Simulation summary

[vdW-DF-cx] LiAlNBr (R3m): volume per atom = 18.4 A^3/atom
[optB88-vdW] CsCl-type ruthenium monosilicide (#221), -2% biaxial strain in the (001) plane: volume per atom = 12.5 A^3/atom
[DFT-PBEsol] Cr2AgK3O8 (#164): volume per atom = 15.6 A^3/atom
[PET-OMAD-S (machine-learned potential)] ordered In0.5Al0.5N (#156), +1% biaxial strain in the (0001) plane: volume per atom = 13.1 A^3/atom